Calculated properties

Q: What does PBE+D3(BJ) give for W4S5Se3 [Cm, no. 8] (Cm order with 55% unlike pairs)?
A: The energy relative to the Cm ordering with 45% unlike pairs is -0.279 meV per atom.